Simulation summary

When ZnMnSnO4 [P4122] is calculated with r²SCAN+U, the magnetization M is 0.00 Bohr magnetons per atom. When a (100) slab of Cu₃Sn₄ [C2/m, #12] is calculated with r2SCAN meta-GGA, the r2SCAN E_ads(NH₃, molecular) is -0.21 eV. We ran HSE06 hybrid DFT on Si4TeS3 [Pmn21] and found that its theoretical band gap is 0.51 eV. When BaO₆Pb₂Sr [Pmc2₁, #26] is calculated with HSE06 hybrid DFT, the theoretical min. direct gap is 1.09 eV and the theoretical band-gap energy (incl. SOC) is 1.07 eV. When the (211) surface of Cr2Ru [Fd-3m] is calculated with r2SCAN meta-GGA, the surface energy per unit area is 2.45 J/m2. We ran r2SCAN meta-GGA on OTi₁₂Zr₆ [R3̄m, #166] and found that its theoretical density is 5.37 g/cm3, its decomposition energy ΔEd (compound minus competing phases) is 70 meV atom⁻¹, its E_coh is 5.16 eV per atom and its total density of states (TDOS) at EF is 0.88 per eV per atom. We ran RPBE on a (112̄0) slab of BiMg₃Sb [P3m1, #156] and found that its adsorption energy of atomic hydrogen at the GGA-RPBE level is 0.07 eV. We ran RPBE on a (112) slab of AsCuGeHf [P4/nmm, #129] and found that its adsorption energy of atomic hydrogen at the GGA-RPBE level is -0.49 eV, its adsorption energy of atomic chlorine at the GGA-RPBE level is -1.74 eV and its RPBE adsorption energy of H relative to that of Cl is 1.25 eV.